First-principles data

- zinc blende BN, Cu-on-B substitution, +1 charge state, S = 3/2, nearly tetrahedral (Td) symmetry: HSE06 hybrid DFT summed spin population Σρ(B) 0.00 electrons, summed spin population Σρ(Cu) 0.84 electrons, summed spin population Σρ(N) 2.16 electrons